Simulation summary

- monoclinic CuNb$_{13}$O$_{33}$ (space group No. 12): DFT-r2SCAN (remark: has imaginary modes) most imaginary phonon frequency -130 cm-1, highest phonon frequency 1027 cm-1, highest longitudinal phonon frequency at gamma 1003 cm-1
- La3Al2CrO9 (space group P-3m1): r2SCAN+U (remark: has imaginary modes) most imaginary phonon frequency -149 cm-1, highest phonon frequency 803 cm-1